Calculated properties

intermetallic Y₂PdAl₆ (P3̄m1)
functional: DFT (PBEsol)
formation energy: -0.57 eV/atom

rhenium rhodium cobalt silicide ReRhCoSi (F4̄3m)
functional: r2SCAN+rVV10
remark: doubtful: it includes the strain energy of another functional's geometry
formation energy: 0.11 eV/atom

intermetallic Ni₃PdAg (C2/c)
functional: DFT-LDA
remark: doubtful: it includes the strain energy of another functional's geometry
formation energy: 0.22 eV/atom

TaZnAl2 (I4/mmm)
functional: BEEF-vdW
formation energy: -0.18 eV/atom

Cd3Mn3Se4Te2 (P3m1)
functional: HSE06 hybrid DFT
remark: not the ground state; doubtful: it includes the strain energy of another functional's geometry
formation energy: -0.80 eV/atom

magnesium titanium carbide MgTi₃C (Pm3̄m)
functional: HSE06 hybrid DFT
remark: doubtful: it includes the strain energy of another functional's geometry
formation energy: -0.40 eV/atom

HgMg2ZnSeTe3 (Amm2)
functional: HSE06 hybrid DFT
formation energy: -0.77 eV/atom

intermetallic Sr₄ZnCdBi₄ (Cm)
functional: optB88-vdW
formation energy: -0.74 eV/atom

K₂NaLiZn₂O₄ (Cm)
functional: r2SCAN meta-GGA
formation energy: -1.56 eV/atom

lithium copper bismuth sulfide LiCu₂BiS₄ (I4̄2m)
functional: r2SCAN-L
remark: doubtful: it includes the strain energy of another functional's geometry
formation energy: -0.48 eV/atom

AgInSn (R-3m)
functional: BEEF-vdW
remark: doubtful: it includes the strain energy of another functional's geometry
formation energy: 0.11 eV/atom

cesium rubidium selenide Cs₃Rb₅Se₄ (Pm)
functional: SCAN
remark: doubtful: it includes the strain energy of another functional's geometry
formation energy: -1.23 eV/atom

MgCd3Se4 (P-43m)
functional: r2SCAN+D3(BJ)-ATM
formation energy: -0.92 eV/atom

Ga3Al2P2Sb3 (R3m)
functional: OFR2
remark: doubtful: it includes the strain energy of another functional's geometry
formation energy: -0.26 eV/atom

MgLaPt2Al2 (P-3m1)
functional: DFT (PBEsol)
formation energy: -0.92 eV/atom

intermetallic Ba₂Ag₈ZnHg (P6̄m2)
functional: BLYP
formation energy: -0.24 eV/atom